Simulation summary

Task: estimate the r2SCAN+rVV10 result for YAuO2(SeO4) [C2/m].
Answer: formation energy -1.46 eV per atom

Q: What does r2SCAN+rVV10 give for Tl$_{2}$PbCdSe$_{4}$ [I222, orthorhombic]?
A: The formation energy is -0.46 eV per atom.

Q: What does r2SCAN+rVV10 give for Cs$_{4}$IO(IO$_{3}$)$_{3}$ [P1, triclinic]?
A: The formation energy is -1.08 eV per atom.

Q: What does r2SCAN+rVV10 give for LiSrScTe$_{3}$ [Cmcm, orthorhombic]?
A: The formation energy is -1.56 eV per atom.

Task: estimate the r2SCAN+D3 result for zircon-type yttrium orthovanadate.
Answer: formation energy -3.30 eV per atom

Task: estimate the DFT-PBE result for MnCoP [F$\bar{4}$3m, cubic].
Answer: formation energy -0.34 eV per atom

Q: What does DFT-r2SCAN give for BaMn$_{2}$N$_{2}$ [I$\bar{4}$m2, tetragonal]?
A: The formation energy is -0.59 eV per atom.

Q: What does DFT-r2SCAN give for LiNbO3-type iron(II) titanate?
A: The formation energy is -2.52 eV per atom.
As measured, FeTiO3 (ilmenite, R-3) has a formation enthalpy of -1232 kJ/mol, or -2.5538 eV/atom (298 K).

Q: What does DFT-r2SCAN give for CsK$_{2}$P [P$\bar{3}$m1, trigonal]?
A: The formation energy is -0.34 eV per atom.

Task: estimate the DFT-r2SCAN result for V3Re2Os2Al [R-3m].
Answer: formation energy -0.49 eV per atom

Q: What does DFT-r2SCAN give for rubidium tetrafluorobromate [I4/mcm, tetragonal]?
A: The formation energy is -1.74 eV per atom.

Q: What does r2SCAN+rVV10 give for Cs$_{2}$NaAu$_{3}$As$_{2}$ [R$\bar{3}$m, rhombohedral]?
A: The formation energy is -0.52 eV per atom.